DFT results

HSE12+SOC predicts that La$_{2}$RhZnC in P4/mmm has a DOS near E$_{F}$ (about ±0.2 eV) of 0.483 states/eV per atom.